monoclinic Co18Ge17B (Cm, monoclinic), (010) face | RPBE | RPBE molecular adsorption energy of H2O -0.40 eV